DFT results

According to r²SCAN+rVV10, trigonal TlPbScCl₆ [#163] has an E_f of -1.85 eV atom⁻¹.